ordered Zr3In0.5Al0.5 (space group Pm-3, #200), neutral Al vacancy (VAl), 32 atoms per supercell, pure elements as reference / rMS-RPBEl (remark: doubtful: it includes the strain energy of another functional's geometry) / defect formation enthalpy ΔHf 3.65 eV
TaSi2C3 (space group Cm), neutral Ta-on-Si antisite (site 3 of 4), 36-atom cell, from the pure elements / hybrid DFT (HSE06) (remark: doubtful: it includes the strain energy of another functional's geometry) / defect formation enthalpy ΔHf 0.37 eV